Simulation summary

According to HISS, the (110) surface of Sr4CaO5 (I4/m) (5.6 Å film) has a theoretical band gap of 3.60 eV.
At the hybrid DFT (HSE06) level, a sheet of CoSeBr (C2/m) (3 layers) shows a theoretical band gap of 1.97 eV.
At the optB88-vdW level, the (100) surface of InGa3 (I4/mmm) (8.1 Å film) shows a theoretical band gap of 0.00 eV.
According to hybrid DFT (HSE06), W<sub>5</sub>Ag<sub>2</sub> (C2/m) has a theoretical band gap of 0.00 eV.
At the sX-LDA level, TlO<sub>4</sub>Br (Pnma) shows a theoretical band gap of 4.40 eV.
At the hybrid DFT (HSE06) level, a (11-20)-oriented surface of NaLiBe<sub>2</sub>As<sub>2</sub> (P-3m1) (7.6 Å thick film) shows a theoretical band gap of 1.98 eV.
At the hybrid DFT (HSE06) level, BaTiF<sub>6</sub> (R-3m) shows a theoretical band gap of 6.82 eV.
At the hybrid DFT (HSE06) level, a thin (010)-oriented layer of Sr<sub>3</sub>Al<sub>2</sub>Ge<sub>2</sub> (approx. thickness 7 Å, Sn instead of the outermost Al) shows a theoretical band gap of 0.00 eV.
At the hybrid DFT (HSE06) level, CaCu3Si4O12 (Im-3) shows a theoretical band gap of 4.18 eV.
At the DFT (r2SCAN) level, a (110)-oriented surface of HfCoNiGa (F-43m) (4.2 Å thick film) shows a theoretical band gap of 0.00 eV.
At the hybrid DFT (HSE06) level, a (100)-oriented surface of LaAuZn<sub>2</sub>Si (Imm2) (12.7 Å thick film) shows a theoretical band gap of 0.00 eV.
According to TM, a (100)-oriented surface of Ta<sub>2</sub>SnSe<sub>4</sub> (Imm2) (8.5 Å thick film) has a theoretical band gap of 0.00 eV.